Computed values

Calculations on Rh8Sb4Y3 (Fm-3m, no. 225) with DFT (r2SCAN) yield a stiffness coefficient c11 of 248 GPa, a stiffness coefficient c12 of 115 GPa and a stiffness coefficient c44 of 30.5 GPa.

Calculations on O4Rb4Sn (P-1, no. 2) with DFT (r2SCAN) yield a stiffness coefficient c11 of 57.2 GPa, a stiffness coefficient c12 of 22.6 GPa, a stiffness coefficient c13 of 25.2 GPa, a stiffness coefficient c22 of 53.6 GPa, a stiffness coefficient c23 of 28.8 GPa and a stiffness coefficient c33 of 46.5 GPa.